DFT results

Q: What does a learned potential, harmonic, on a structure that the potential relaxed and DFT didn't give for AuScF6 [P-1]?
A: The lowest Γ-point optical phonon frequency from a machine-learned potential (negative if imaginary) is 25 1/cm, the ω_max(Γ) (MLIP, no LO-TO splitting) is 669 1/cm, the lowest phonon frequency at cell-doubling wavevectors from a machine-learning potential (negative if imaginary) is 10 1/cm, the frequency of the most unstable phonon mode with a machine-learned interatomic potential (negative, or 0 if all modes are stable) is 0 1/cm, the maximum phonon frequency (machine-learning potential) is 682 1/cm and the MLIP-predicted mean phonon wavenumber is 287 1/cm.

Q: What does a learned potential, harmonic, on a structure that the potential relaxed and DFT didn't give for Rb3Mg2PbBi3 [Pmmn]?
A: The lowest Γ-point optical phonon frequency from a machine-learned potential (negative if imaginary) is 26 1/cm, the ω_max(Γ) (MLIP, no LO-TO splitting) is 224 1/cm, the lowest phonon frequency at cell-doubling wavevectors from a machine-learning potential (negative if imaginary) is 12 1/cm, the frequency of the most unstable phonon mode with a machine-learned interatomic potential (negative, or 0 if all modes are stable) is 0 1/cm, the maximum phonon frequency (machine-learning potential) is 225 1/cm and the MLIP-predicted mean phonon wavenumber is 88 1/cm.

Task: estimate the PET-MAD, harmonic (on a structure that the potential relaxed and DFT didn't) result for Ta3CuS6 [C2/m, No. 12].
Answer: lowest Γ-point optical phonon frequency from a machine-learned potential (negative if imaginary) 21 1/cm, ω_max(Γ) (MLIP, no LO-TO splitting) 446 1/cm, lowest phonon frequency at cell-doubling wavevectors from a machine-learning potential (negative if imaginary) 3 1/cm, frequency of the most unstable phonon mode with a machine-learned interatomic potential (negative, or 0 if all modes are stable) 0 1/cm, maximum phonon frequency (machine-learning potential) 446 1/cm and MLIP-predicted mean phonon wavenumber 224 1/cm

Q: What does PET-MAD, harmonic (on a structure that the potential relaxed and DFT didn't) give for Zn4KAs3 [Cmcm, No. 63]?
A: The lowest Γ-point optical phonon frequency from a machine-learned potential (negative if imaginary) is 43 1/cm, the ω_max(Γ) (MLIP, no LO-TO splitting) is 235 1/cm, the lowest phonon frequency at cell-doubling wavevectors from a machine-learning potential (negative if imaginary) is 13 1/cm, the frequency of the most unstable phonon mode with a machine-learned interatomic potential (negative, or 0 if all modes are stable) is 0 1/cm, the maximum phonon frequency (machine-learning potential) is 241 1/cm and the MLIP-predicted mean phonon wavenumber is 128 1/cm.